Computed values

Task: estimate the PBEsol on HSE06 geometries result for the V_N-Mg_Al associate in w-aluminium nitride (charge +1, spin 1/2, about Cs symmetry, nucleus: N with 4 Al at 1.85 to 1.91 Å, 1.85 Å from the atom with the most spin, mean of 2 alike).
Answer: isotropic ¹⁴N hyperfine coupling a 5.00 MHz, axial ¹⁴N hyperfine coupling b (A∥ = a + 2b) 1.65 MHz, quadrupole coupling eQVzz/h of ¹⁴N 0.44 MHz and net spin on the atom (in its Voronoi cell) 0.032 electrons

Q: What does DD-PBE0 on HSE06 geometries give for the Be_B-B_N associate in h-boron nitride (at the measured lattice, charge 0, spin 1/2, about Cs symmetry, nucleus: N with 3 B at 1.45 Å, 3.3 Å from the atom with the most spin)?
A: The isotropic ¹⁴N hyperfine coupling a is 2.29 MHz, the axial ¹⁴N hyperfine coupling b (A∥ = a + 2b) is 0.69 MHz, the quadrupole coupling eQVzz/h of ¹⁴N is -0.06 MHz and the net spin on the atom (in its Voronoi cell) is 0.013 electrons.

Q: What does r2SCAN on HSE06 geometries give for Rh_Ga in wurtzite gallium mononitride (charge +1, spin 1/2, about C1 symmetry, nucleus: N with 3 Ga at 1.94 to 1.99 Å and 1 Rh at 1.98 Å, 1.98 Å from the atom with the most spin) (remark: in a test radical the isotropic part was over 25% off the all-electron value)?
A: The isotropic ¹⁴N hyperfine coupling a is 20.3 MHz and the axial ¹⁴N hyperfine coupling b (A∥ = a + 2b) is 7.35 MHz.

Task: estimate the PBEsol on HSE06 geometries result for Ni_Si in sinoite (disilicon dinitride oxide) (charge +1, spin 5/2, about C1 symmetry, nucleus: N with 2 Si at 1.75 Å and 1 Ni at 1.89 Å, 1.89 Å from the atom with the most spin, mean of 2 alike).
Answer: isotropic ¹⁴N hyperfine coupling a 9.89 MHz, axial ¹⁴N hyperfine coupling b (A∥ = a + 2b) 3.36 MHz, quadrupole coupling eQVzz/h of ¹⁴N 1.18 MHz and net spin on the atom (in its Voronoi cell) 0.645 electrons